formula, system, theory, remark, result
amorphous HfO2 with 6.7 OH per nm², "reaction Hf(NMe2)4 → HfC8H24N4(H)* (in which the surface's O-H bond parts, with what it took from the surface in brackets; Hf(NMe2)4 = tetrakis(dimethylamido)hafnium) at a full inhibitor layer of 1,2-ethanedithiol (bound by ethanedithiol + OH* → C2H5S2* + H2O; 3.3 per nm²), less one molecule per cell,, 1.19 nm² cell, gas at 10 Pa", transition-state theory on ωB97M-V//r²SCAN+rVV10, "not checked against measurements; from a constrained structure, not a true saddle; one patch of a glass that a learned potential made; the product can fall back, so it assumes a further step that takes 1 s; with estimated vibrations", "log10 of the net rate per site in s⁻¹ at 150 °C, ignoring competing reactions 0.4; log10 of the net rate per site in s⁻¹ at 250 °C, ignoring competing reactions -3.6; log10 of the net rate per site in s⁻¹ at 350 °C, ignoring competing reactions -6.4"
amorphous SiO₂ with 4.1×10¹⁴ OH/cm², "reaction AlH3(NMe3) → AlH3* + NMe3 (AlH3(NMe3) = trihydrido(trimethylamine)aluminium) at a full inhibitor layer of (dimethylamino)trimethylsilane (bound by SiMe3(NMe2) + H* → SiC3H9* + C2H7N; 2.8 per nm²), 1.45 nm² cell, gas at 10 Pa", transition-state theory on rev-vdW-DF2//r²SCAN+rVV10, "not checked against measurements; from a constrained structure, not a true saddle; one patch of a glass that a learned potential made; the products lie above the transition state; the slab has a lower form; with estimated vibrations", "log10 of the net rate per site in s⁻¹ at 150 °C, ignoring competing reactions -3.5; log10 of the net rate per site in s⁻¹ at 250 °C, ignoring competing reactions -2.3; log10 of the net rate per site in s⁻¹ at 350 °C, ignoring competing reactions -1.6"
hydrogen-passivated Si₀.₅Ge₀.₅(100)-(2×1) surface with a single H on every dimer atom, "reaction Si-H* + Si3H8 → Si-SiH(SiH3)2* + H2, 1.22 nm² cell, gas at 10 Pa", transition-state theory on optB88-vdW//r²SCAN+rVV10, r2SCAN+rVV10 missed its lab check on sticking probabilities; one random arrangement of the alloy; with estimated vibrations, "log10 of the net rate per site in s⁻¹ at 150 °C, ignoring competing reactions -16.7; log10 of the net rate per site in s⁻¹ at 250 °C, ignoring competing reactions -13.5; log10 of the net rate per site in s⁻¹ at 350 °C, ignoring competing reactions -11.3; log10 of the net rate per site in s⁻¹ at 450 °C, ignoring competing reactions -9.7"
"β-Si3N4(0001) with 6.0 OH and 6.0 NH per nm², carrying the product of O-H* + Ru(dmpd)2 → O-Ru(dmpd)* + Hdmpd", "reaction Ru(dmpd)* + H2 → RuH* + Hdmpd, 1.50 nm² cell, gas at 10 Pa", transition-state theory on HSE06-D3(BJ)//r²SCAN+rVV10, not checked against measurements; a spin crossing wasn't calculated; the precursor's own reaction is doubtful; the saddle may be that of another motion; the slab has a lower form, "activation energy of the reaction from the adsorbed state, from the local Arrhenius slope at 250 °C 0.45 eV; log10[k(250 °C)/s⁻¹] for the adsorbed precursor state reacting 9.6; log10 of the reverse rate constant in s⁻¹ at 250 °C 10.8; log10 of the gross forward rate per site in s⁻¹ at 250 °C, not corrected for the reverse reaction 0.9"
"model native oxide of Mo: a-MoO₃, 4.1 OH nm⁻²", "MoCl5 adsorbed on a full inhibitor layer of bis(dimethylamino)dimethylsilane (bound by SiMe2(NMe2)2 + H* → SiC4H12N* + C2H7N; 2.0 per nm²), less one molecule per cell,, 1.46 nm² cell, gas at 10 Pa", transition-state theory on HSE06-D3(BJ)//r²SCAN+rVV10, not checked against measurements; it binds more strongly between the inhibitors; one patch of a glass that a learned potential made; rates may be too high at low temperature; with estimated vibrations, "lg θeq for molecular adsorption at 400 °C, with no reactions considered -2.9"
W(110) with a (2×1) array of threefold-coordinated O adatoms at a coverage of 0.5 ML, "reaction Mo(CO)6 → Mo(CO)5* + CO*, 1.13 nm² cell", optB88-vdW//r²SCAN+rVV10, r2SCAN+rVV10 missed its lab check on barriers; a bond of the adsorbed molecule is much longer than in the gas, Ea from the adsorbed state 0.30 eV
"wurtzite CoO(0001) with 5.7 bridging OH per nm² (a model of cobalt's native oxide), carrying the product of Ru(dmbd)(CO)3 → Ru(dmbd)(CO)2* + CO", "reaction Ru(dmbd)(CO)2* + H2 → Ru(dmbd)(CO)2(H2) (which leaves the surface), 1.40 nm² cell, gas at 10 Pa", transition-state theory on HSE06-D3(BJ)//r²SCAN+rVV10, not checked against measurements; other bonds change too, log10 of the reverse rate constant in s⁻¹ at 250 °C 2.1; Arrhenius activation energy for product desorption into the gas phase at 250 °C 1.20 eV; log10 k in s⁻¹ for the product desorption step at 250 °C 6.6
clean Ru(0001) surface, "bis(ethylcyclopentadienyl)ruthenium adsorbed on a full inhibitor layer of 1,3-diisopropylimidazol-2-ylidene (bound by IiPr → C9H15N2* + ½ H2; 1.9 per nm²), 1.57 nm² cell", rev-vdW-DF2//r²SCAN+rVV10, not checked against measurements, non-dissociative adsorption energy (negative if bound) -0.58 eV
bare Mo(110), "reaction [C6H13S]* + MoCl5 → Cl* + [C6H13S]MoCl4* at a full inhibitor layer of hexanethiol (bound by HexSH → C6H13S* + ½ H2; 5.9 per nm²), 1.54 nm² cell", r²SCAN+rVV10, not checked against measurements, "reaction energy from the separated reactants to the adsorbed products -1.25 eV; overall reaction energy, separated reactants to separated products 0.89 eV"
amorphous Ta₂O₅ (4.7 OH/nm²) after O-H* + RuCpEt(CO)2 → O-Ru(C₅H₅)(CO)₂* + C₂H₆, "H2 adsorbed, 1.27 nm² cell", HSE06-D3(BJ)//r²SCAN+rVV10, not checked against measurements; one patch of a glass that a learned potential made; the slab has a lower form, non-dissociative adsorption energy (negative if bound) -0.10 eV
clean Cu(111) surface, "HfCl4 adsorbed on a full inhibitor layer of isopropanol (bound by iPrOH → C3H7O* + ½ H2; 3.4 per nm²), 1.48 nm² cell", transition-state theory on optB88-vdW//r²SCAN+rVV10, "not checked against measurements; the adsorbed precursor has a lower state, perhaps behind a barrier; with estimated vibrations", log10 of the molecular desorption rate constant in s⁻¹ at 150 °C 10.8; log10 of the molecular desorption rate constant in s⁻¹ at 250 °C 11.9; log10 of the molecular desorption rate constant in s⁻¹ at 350 °C 12.6
(111) face of TiN with a complete NH adlayer in the bulk-continuation nitrogen sites, "reaction MoF6 → MoF5* + F*, 0.93 nm² cell", r²SCAN+rVV10, this method missed its lab check on barriers; a structure isn't fully relaxed; crowded by its periodic images; the adsorbed molecule is an ion, Ea from the adsorbed state 1.12 eV
NiAl(110) (clean surface), "reaction BuSH → SBu* + H* (by S-H scission; BuSH = butanethiol), 0.92 nm² cell", rev-vdW-DF2//r²SCAN+rVV10, not checked against measurements, "ΔEr for forming the adsorbed products from the non-interacting reactants, with the surface annealed -1.62 eV"
"bare cubic TaN(100), distorted", "reaction Mo(C6H6)2 → C12H11Mo* + H* (by C-H scission, on the surface's metal atoms), 1.54 nm² cell", RPBE//r²SCAN+rVV10, not checked against measurements; a structure isn't fully relaxed; its electronic state is in doubt; the ideal slab's distortion is peculiar to this cell, "ΔEr for forming the adsorbed products from the non-interacting reactants, with the surface annealed -0.43 eV"
"amorphous WO3 with 4.1 OH per nm² (a model of tungsten's native oxide), carrying the product of O-H* + Ru(dmbd)(CO)3 → O-Ru(CO)3(dmbd·H)*", "reaction Ru(CO)3(dmbd·H)* + H2 → RuH(CO)3* + dmbd·H2, 1.46 nm² cell", r²SCAN+rVV10, not checked against measurements; one patch of a glass that a learned potential made; the gaseous product is hardly bound there, reaction energy from the separated reactants to the adsorbed products 0.36 eV
bare Pt(111), "MoO2Cl2 adsorbed on a full inhibitor layer of butylphosphonic acid (bound by BuPO3H2 → PC4H10O3* + ½ H2; 4.8 per nm²), less one molecule per cell,, 1.67 nm² cell, gas at 10 Pa", transition-state theory on rev-vdW-DF2//r²SCAN+rVV10, not checked against measurements; the reference layer relaxed to a lower form; with estimated vibrations, "lg θeq for molecular adsorption at 400 °C, with no reactions considered -2.9"
"bare Ru(0001) versus hydroxylated rutile SnO2(110), with 4.7 terminal OH and 4.7 bridging OH per nm²", "initial uptake of bis(ethylcyclopentadienyl)ruthenium with no inhibitor, precursor at 10 Pa", transition-state theory on optB88-vdW//r²SCAN+rVV10 (no better than guessing on published processes), "r2SCAN+rVV10 missed its lab check on sticking probabilities; first steps on ideal surfaces, not a film's selectivity; this approach missed its lab check on selectivity; uptake on Ru(0001) may be too high", log10 of the ratio of the uptake rate on Ru(0001) to that on SnO₂ at 150 °C 13.5; log10 of the ratio of the uptake rate on Ru(0001) to that on SnO₂ at 250 °C 11.7; log10 of the ratio of the uptake rate on Ru(0001) to that on SnO₂ at 350 °C 10.4
amorphous Al2O3 with 7.2 OH per nm², "reaction O-H* + MoCl5 → O-MoCl4* + HCl at a full inhibitor layer of trimethoxy(phenyl)silane (bound by SiPh(OMe)3 + H* → SiC8H11O2* + CH4O; 1.8 per nm²), 1.11 nm² cell", HSE06-D3(BJ)//r²SCAN+rVV10, not checked against measurements; one patch of a glass that a learned potential made; the slab has a lower form, "energy of the transition state with respect to the separated reactants 0.18 eV; Ea from the adsorbed state 1.14 eV; ΔETS = ETS(with inhibitor) − ETS(without inhibitor), best site on each surface 1.62 eV; reaction energy from the separated reactants to the adsorbed products -0.38 eV; overall reaction energy, separated reactants to separated products -0.49 eV"
"H/Co(0001) (θ = 1 ML, fcc hollows)", "reaction MoO2Cl2 → MoO2Cl* + Cl*, 0.84 nm² cell", rev-vdW-DF2//r²SCAN+rVV10, not checked against measurements, reaction energy from the separated reactants to the adsorbed products 0.96 eV
clean Rh(111) surface, "reaction Ru(EtCp)2 → C14H17Ru* + H* (by C-H scission; Ru(EtCp)2 = bis(ethylcyclopentadienyl)ruthenium), 0.99 nm² cell", r²SCAN+rVV10, this method missed its lab check on barriers; a higher saddle may lie on the way; crowded by its periodic images; r2SCAN+rVV10's magnetism here may be an artefact; the adsorbed molecule has a nearly broken bond, Ea from the adsorbed state 0.78 eV